With PET-OMat-S (machine-learned potential), we obtain for TiNbO4 (Pmn2_1, No. 31) (remark: without LO-TO splitting) a highest zone-center phonon of 665 cm-1. With MACE-MPA-0 (machine-learned potential), we obtain for Ni3Cu3Sn2 (R3m, No. 160) (at 1.5 GPa) a volume of 13.5 Å³/atom.